formula  space group  system  method  remark  result  measured
ThSe  Fm-3m  -  r2SCAN+rVV10  -  calculated electronic band gap 0.00 eV  band gap 0 eV (a metal, no gap)
Fe4Ni5Pt3  Pmmm  -  r²SCAN  -  ρ 12.30 g/cm³; ΔE vs. competing phases 11 meV per atom; cohesion energy 5.15 eV per atom; N(EF) 0.77 per eV per atom  -
CuSe(10-10) surface  P63mc  -  r²SCAN  -  γ_surf 0.40 J/m2  -
MgC2  P42/mnm  Na_Mg  the study of a defect (r2SCAN, against HSE06's band edges)  -  formation energy of the dopant with the Fermi level at midgap 0.09 eV  -
Mn2C  Pnnm  (011) surface  r²SCAN  -  γ_surf 1.86 J/m2  -
CsAc3Sb2S2(01-18) surface  R-3m  -  r2SCAN+rVV10  -  γ_surf 0.52 J/m2  -
PaVO5  Pbcm  (001) surface  r²SCAN  -  γ_surf 0.88 J/m2  -
LiNi15Th16N32  I4/m  neutral V_N, N-rich  r²SCAN  -  defect formation enthalpy ΔHf 0.68 eV  -
Co3Ga2Ge  Pmma  -  r²SCAN  the magnetic order is undecided  magnetization M 0.26 Bohr magnetons per atom  -
LiMgInTeO6  Pna21  -  HSE06  -  calculated electronic band gap 3.69 eV  -
Ba2Nb7H2O8  I4/mmm  -  r2SCAN, for its lowest face  -  surface energy 0.14 J/m2; work function 2.55 eV  -
Sr2Pt6Sn  Fm-3m  -  PBEsol  -  formation energy -0.46 eV per atom  -
SrVTeO6  P312  -  r²SCAN  -  formation energy -2.23 eV per atom  -
Y3O4F  Cmc21  -  r²SCAN  -  bulk modulus K 119 GPa  -
Y2PdPb6  Fm-3m  (210) surface  r²SCAN  -  γ_surf 0.13 J/m2  -
MgB2C2  Cmce  -  G0W0 from r2SCAN  -  smallest direct quasiparticle gap from G0W0 on top of r2SCAN 2.07 eV; energy difference between the lowest direct and fundamental quasiparticle gaps (G₀W₀, r²SCAN starting point) 0.05 eV  -